Computed values

1. CoRh(10-11) surface (R-3m), 9.0 Å slab: DFT-r2SCAN magnetic moment per atom 1.34 μB per atom
2. VHfSe$_{4}$ (P2/m): DFT (LDA) magnetic moment per atom 0.16 μB per atom